Computed values

The Mg-vacancy pair (MgGa–VN) in gallium nitride (total spin moment of 0 μB in the +2 charge state and 1 μB in the +1 charge state) was studied in HSE06 + one-dimensional multiphonon theory (remark: one charge is never the lowest (negative U); such values missed their lab check badly, and real capture can be far faster), where its hole capture cross section by direct multiphonon emission at 300 K for the defect in charge state +1 equals 1.2e-17 cm², its hole capture cross section by direct multiphonon emission at 150 K for the defect in charge state +1 equals 3.2e-18 cm², its hole capture cross section by direct multiphonon emission at 450 K for the defect in charge state +1 equals 2e-17 cm², its nonradiative hole capture coefficient at 300 K, direct multiphonon emission, for a centre initially in charge state +1 equals 1.2e-10 cm³/s and its local Arrhenius activation energy of the cross-section for capturing a hole at charge +1, near 300 K equals 0.04 eV. A Pt-on-Zr substitution (PtZr) in m-zirconia (total spin moment of 0 μB in the 0 charge state and 1 μB in the -1 charge state) was studied in HSE06 + one-dimensional multiphonon theory (remark: one charge is never the lowest (negative U); from an extrapolated curve; depends on where the coupling is taken; such values missed their lab check badly, and real capture can be far faster), where its direct nonradiative multiphonon electron capture cross section at T = 300 K, initial charge state 0 equals 2.1e-15 cm², its direct nonradiative multiphonon electron capture cross section at T = 150 K, initial charge state 0 equals 2.3e-15 cm², its direct nonradiative multiphonon electron capture cross section at T = 450 K, initial charge state 0 equals 2.2e-15 cm², its electron capture coefficient Cn at 300 K by direct multiphonon capture, initial charge state 0 equals 1.4e-08 cm³/s and its Ea of the electron capture cross section around 300 K, defect initially in charge state 0 equals 0.00 eV. Within HISS + one-dimensional multiphonon theory with HSE06 coupling, a Tc-on-In substitution (TcIn) in bixbyite indium oxide (indium site having 6 oxygen neighbours, mean distance 2.19 Å, excess of spin-up over spin-down worth 1 μB at charge +3 and 2 μB at charge +2) (remark: other routes probably dominate; depends on where the coupling is taken; such values missed their lab check badly, and real capture can be far faster) is found to have a direct nonradiative multiphonon electron capture cross section at T = 300 K, initial charge state +3 of 6.5e-20 cm². Within HSE06 + one-dimensional multiphonon theory, interstitial H (H_i) in gallium phosphide (spin-polarized, total moment 1 μB at charge state 0 and 0 μB at charge state -1, not the lowest-energy structure but a metastable one at charge state 0) (remark: one charge is never the lowest (negative U); from an extrapolated curve; such values missed their lab check badly, and real capture can be far faster) is found to have a hole capture cross section by direct multiphonon emission at 300 K for the defect in charge state -1 of 1.1e-14 cm², a hole capture cross section by direct multiphonon emission at 150 K for the defect in charge state -1 of 1.1e-14 cm², a hole capture cross section by direct multiphonon emission at 450 K for the defect in charge state -1 of 1.1e-14 cm², a nonradiative hole capture coefficient at 300 K, direct multiphonon emission, for a centre initially in charge state -1 of 1.6e-07 cm³/s and a local Arrhenius activation energy of the cross-section for capturing a hole at charge -1, near 300 K of 0.00 eV. Within HISS + one-dimensional multiphonon theory with HSE06 coupling, the Nb-Si pair (NbHf–SiHf) in monoclinic hafnium oxide [P21/c] (spin-polarized, total moment 1 μB at charge state 0 and 2 μB at charge state -1, not the lowest-energy structure but a metastable one at charge state -1) (remark: such values missed their lab check badly, and real capture can be far faster) is found to have a direct nonradiative multiphonon electron capture cross section at T = 300 K, initial charge state 0 of 7.6e-15 cm². Mg on Si's site next to Si on C's site in 4H-SiC [P63mc] (on the quasi-cubic site of C and the quasi-cubic site of Si, net spin 1 μB at charge -1 and 0 μB at charge -2) was studied in HISS + one-dimensional multiphonon theory with HSE06 coupling (remark: the pair isn't bound at some charges; depends on where the coupling is taken; such values missed their lab check badly, and real capture can be far faster), where its direct nonradiative multiphonon electron capture cross section at T = 300 K, initial charge state -1 equals 2.8e-20 cm². Within r2SCAN + one-dimensional multiphonon theory with HSE06 coupling, a Re-on-Al substitution (ReAl) in alpha-alumina (total spin moment of 2 μB in the 0 charge state and 1 μB in the -1 charge state) (remark: a lower electronic state was found; the carrier changes its orbital on the way; from an extrapolated curve; other routes probably dominate; such values missed their lab check badly, and real capture can be far faster) is found to have a direct nonradiative multiphonon electron capture cross section at T = 300 K, initial charge state 0 of 5.8e-20 cm². B on Si's site next to N on Si's site in diamond cubic Si [Fd-3m] (net spin 0 μB at charge 0 and 1 μB at charge -1) was studied in HSE06 + one-dimensional multiphonon theory (remark: such values missed their lab check badly, and real capture can be far faster), where its direct nonradiative multiphonon electron capture cross section at T = 300 K, initial charge state 0 equals 1.4e-14 cm², its direct nonradiative multiphonon electron capture cross section at T = 150 K, initial charge state 0 equals 1.5e-14 cm², its direct nonradiative multiphonon electron capture cross section at T = 450 K, initial charge state 0 equals 1.4e-14 cm², its electron capture coefficient Cn at 300 K by direct multiphonon capture, initial charge state 0 equals 2.9e-07 cm³/s and its Ea of the electron capture cross section around 300 K, defect initially in charge state 0 equals 0.00 eV. The W-vacancy pair (WIn–VZn) in monoclinic IGZO [P2/m] (cation-ordered structure, In site coordinated by 6 O, average distance 2.19 Å, total magnetic moment 1 μB for q = +2 and 0 μB for q = +1) was studied in DD-r2SCAN + one-dimensional multiphonon theory with HSE06 coupling (remark: the carrier changes its orbital on the way; from an extrapolated curve; such values missed their lab check badly, and real capture can be far faster), where its hole capture cross section by direct multiphonon emission at 300 K for the defect in charge state +1 equals 2.4e-18 cm². A N-on-O substitution (NO) in anatase titanium dioxide [I41/amd] (spin-polarized, total moment 0 μB at charge state +1 and 1 μB at charge state 0, not the lowest-energy structure but a metastable one at charge state +1) was studied in HISS + one-dimensional multiphonon theory with HSE06 coupling (remark: one charge is never the lowest (negative U); a lower electronic state was found; the host also self-traps holes; such values missed their lab check badly, and real capture can be far faster), where its hole capture cross section by direct multiphonon emission at 300 K for the defect in charge state 0 equals 4.6e-15 cm². Antisite Al on the N sublattice (AlN) in aluminum nitride (total spin moment of 0 μB in the +4 charge state and 1 μB in the +3 charge state) was studied in r2SCAN + one-dimensional multiphonon theory with HSE06 coupling (remark: the same atoms are lower as another defect; one charge is never the lowest (negative U); an unsure charge correction; one vibration describes it poorly; from an extrapolated curve; other routes probably dominate; depends on where the coupling is taken; such values missed their lab check badly, and real capture can be far faster), where its direct nonradiative multiphonon electron capture cross section at T = 300 K, initial charge state +4 equals 5.2e-23 cm².